compound & symmetry & system & functional & remark & surface formation energy [J m-2] \\
\hline
Al$_2$CaMgN$_6$Si$_2$ (0 1 0) surface & Pc, No. 7 & - & DFT (r2SCAN) & - & 3.21 \\
Mg$_4$SSe$_3$ (2 1 0) surface & P$\bar{4}$3m, No. 215 & - & r²SCAN+rVV10 & - & 0.98 \\
Ga$_2$SeTe (0001) surface & P6$_3$mc, No. 186 & - & r²SCAN+rVV10 & - & 0.13 \\
C$_5$Cs (0 0 1) surface & Cmmm, No. 65 & differently terminated & r²SCAN+rVV10 & - & 0.49 \\
TiHg2 & I4/mmm & (103) surface & DFT (r2SCAN) & - & 0.87 \\
Al$_4$RhSr (0 6 1) surface & Cmcm, No. 63 & - & DFT (r2SCAN) & perhaps lowered by a distortion & 0.95 \\
KTe$_3$W$_3$ (2 0 3) surface & Pnma, No. 62 & - & r²SCAN+rVV10 & - & 0.31 \\
AsGaSe$_3$ (10$\bar{1}$1) surface & P3m1, No. 156 & - & r²SCAN+rVV10 & perhaps lowered by a distortion & 0.37 \\